Computed values

amorphous InGaZnO4, O vacancy (charge +1; the missing O was bonded to 2 Ga and 1 Zn; nearest metals Ga at 1.1 Å, Zn at 2.1 Å, Ga at 2.8 Å, Ga at 3.0 Å and Ga at 3.2 Å)
functional: LAK on r2SCAN geometries
remark: not checked against measurements; a learned potential made the glass; this form is never the stable one in HSE06
rms width of the whole ESR spectrum from In, Ga and H hyperfine coupling: 188.8 mT
overall ESR hyperfine broadening from In, Ga and H nuclei (standard deviation σ, single dominant nucleus excluded): 2.9 mT
spin-density participation ratio normalised to a cell of about 170 atoms: 0.023